Calculated properties

compound  method  remark  ρ [g/cm3]  Young's modulus (Y) [GPa]  cation coordination number (mean)  bond length averaged over all bonds [Å]  formation energy [eV/atom]
a-Hf–Si–O–N (23.1 at.% Hf, 15.4 at.% Si, 30.8 at.% O and 30.8 at.% N)  r²SCAN+rVV10  a learned potential made the glass  7.280  151  5.14  2.000  -2.37
a-Si–La–Ti–O (17.4 at.% Si, 8.7 at.% La, 8.7 at.% Ti and 65.2 at.% O)  r²SCAN+rVV10  a learned potential made the glass  3.859  77.7  5.14  2.024  -3.26